crystal	case	theory	remark	base-10 logarithm of the unimolecular rate constant from the adsorbed state in s⁻¹ at 250 °C
amorphous SiO2 with 4.1 OH per nm²	reaction O-H* + Hf(MeCp)2Me(OMe) → O-Hf(MeCp)2Me* + MeOH (Hf(MeCp)2Me(OMe) = methoxo(methyl)bis(methylcyclopentadienyl)hafnium) at a full inhibitor layer of bis(dimethylamino)dimethylsilane (bound by SiMe2(NMe2)2 + H* → SiC4H12N* + C2H7N; 2.1 per nm²), 1.45 nm² cell, gas at 10 Pa	transition-state theory on ωB97M-V//r²SCAN+rVV10	not checked against measurements; one patch of a glass that a learned potential made; the slab has a lower form; with estimated vibrations	-2.8